Compound  System  Functional  Remark  Result
S segregated at the Σ3 (112)[1$\bar{1}$0] symmetric tilt grain boundary in fcc Ir  substituting for Ir 0.4 Å from the boundary plane, one solute atom per 0.72 nm²  r2SCAN  this method missed its lab check  energy change on moving the solute from a substitutional site in bulk Ir to the segregation site -1.11 eV
F at the coincidence interface of Ir(111) with N-terminated TiN(111)  one solute atom per 1.02 nm², matched at 16:13 surface cells, rotated by 13.9°, TiN strained by 0.8% and 0.8%  r2SCAN  not checked against measurements; an idealized interface, with no sites tried inside the TiN  solute binding energy at the most stable site relative to a substitutional site in bulk Ir, negative if bound -3.37 eV